{"compound": "Hf₂Te₃SCl₄", "space_group": "Cm, no. 8", "method": "r2SCAN+D3(BJ)", "ΔEf [eV atom⁻¹]": -1.40}
{"compound": "NOClF₄", "space_group": "I4cm, no. 108", "system": "at p = 1 GPa", "method": "DD-PBE0", "computed band gap [eV]": 5.05}
{"compound": "MnCoSn", "space_group": "Cmcm, no. 63", "method": "BEEF-vdW", "computed band gap [eV]": 0.00}
{"compound": "In₂BPAs₂", "space_group": "Pm, no. 6", "method": "r2SCAN+rVV10", "density of states N(E) averaged over approximately EF ± 0.4 eV [states/eV per atom]": 0.067}
{"compound": "P2S2Se", "space_group": "R-3m", "method": "HLE17", "computed band gap [eV]": 0.67}
{"compound": "Sr₄Ir₄Ga₂SnGe", "space_group": "I4mm, no. 107", "method": "DFT (PBEsol)", "density of states N(E) averaged over approximately EF ± 0.4 eV [states/eV per atom]": 0.490}
{"compound": "K₂InAsI₆", "space_group": "R3, no. 146", "method": "HSE06 hybrid DFT", "computed min. direct gap [eV]": 0.993, "hole eff. mass (directional harmonic avg.) [m_e]": 0.115}
{"compound": "RbKInSb", "space_group": "P-6m2, no. 187", "method": "DFT (PBEsol)", "density of states N(E) averaged over approximately EF ± 0.2 eV [states/eV per atom]": 0.525}
{"compound": "CClN", "space_group": "I4mm, no. 107", "system": "at p = 2 GPa", "method": "HSE06+D3", "computed band gap [eV]": 6.48}
{"compound": "Hg₇Se₆Te", "space_group": "R3m, no. 160", "system": "at p = 1 GPa", "method": "r2SCAN meta-GGA", "mean atomic volume [A^3/atom]": 29.9}
{"compound": "NiAl₂", "space_group": "C2/m, no. 12", "system": "ε_biax = -0.75% in the (100) plane", "method": "rSCAN", "density of states N(E) averaged over approximately EF ± 0.2 eV [states/eV per atom]": 0.387}
{"compound": "LaAg₂GeSb", "space_group": "P4/nmm, no. 129", "method": "MACE-MPA-0 (machine-learned potential)", "remark": "without LO-TO splitting", "top zone-centre optical mode [cm^-1]": 184}